Simulation summary

compound & symmetry & system & observed & functional & work function [eV] \\
\hline
(210)-oriented AlTi$_{3}$N$_{4}$ surface & Pm$\bar{3}$m & AlTiN$_{2}$ termination above Ti$_{2}$N$_{2}$ & - & r2SCAN & 3.37 \\
(110)-oriented Pr$_{4}$Bi$_{3}$ surface & I$\bar{4}$3d & Bi termination above Pr & - & r2SCAN+rVV10 & 3.72 \\
V2P5O16 & P2/c & (001) surface, ending in O over PO & - & r2SCAN & 7.43 \\
(110)-oriented Ca$_{2}$RhCuGa surface & Imm2 & half a plane of Ga termination above Ca & - & r2SCAN & 2.97 \\
(001)-oriented Sr$_{3}$CaIr$_{2}$O$_{9}$ surface & P2$_{1}$/c & O termination above O, O, O and Sr$_{2}$Ir$_{2}$ & - & r2SCAN & 4.61 \\
(10$\bar{1}$1)-oriented BaNbS$_{3}$ surface & P6$_{3}$/mmc & half a plane of S termination above BaS & - & r2SCAN & 4.03 \\
(10$\bar{1}$1)-oriented ScMgAu$_{2}$Si$_{2}$ surface & P$\bar{6}$m2 & half a plane of Au termination above Sc & - & r2SCAN & 3.49 \\
(111)-oriented Co surface & Fm$\bar{3}$m & Co termination above Co & Co (fcc, Fm-3m): work function 5 eV & r2SCAN & 5.10 \\
(10$\bar{1}$0)-oriented Hf$_{2}$SnC MAX phase surface & P6$_{3}$/mmc & Sn (out of Hf$_{2}$Sn) termination above 2 Hf (out of Hf$_{2}$Sn) and 2 C & - & r2SCAN & 3.75 \\
(101)-oriented Nb$_{2}$AuSn surface & I4/mmm & Sn termination above Nb & - & r2SCAN & 4.70 \\
(100)-oriented B2 CaPd surface & - & half a plane of Ca termination above Pd & - & r2SCAN & 2.30 \\
(111)-oriented Ca$_{4}$MgAu surface & F$\bar{4}$3m & 3 Ca termination above Mg$_{3}$Au & - & r2SCAN & 2.56 \\
La2Pt3Ge & Pmm2 & (001) surface, ending in La over Pt & - & r2SCAN & 2.32 \\
(111) Heusler PrAu2In surface & - & Au-terminated, with Pr beneath & - & r2SCAN & 4.03 \\
(101)-oriented Pr$_{2}$AuP$_{3}$ surface & Pnma & half a plane of P termination above P & - & r2SCAN & 4.87 \\
(010)-oriented Ti$_{3}$TaO$_{8}$ surface & P2 & 2 O termination above Ti & - & r2SCAN & 4.07 \\